3C-SiC (space group F-43m, No. 216), uniaxially strained by +1.2% along [001]
functional: GLLB-SC
CBM effective mass: 0.30 m_e
measured: unstrained SiC (3C, F-43m): electron mass 0.32 m_e (conductivity)

Mo2SSe2Te (space group P2_1/m, No. 11), under biaxial strain of +1.2% in the (001) plane
functional: LAK
CBM effective mass: 0.79 m_e

cubic CaTiO3 (space group Pm-3m, No. 221)
functional: DFT (r2SCAN)
CBM effective mass: 0.59 m_e

Mg3Zn5O8 (space group P3m1)
functional: PW91
CBM effective mass: 0.24 m_e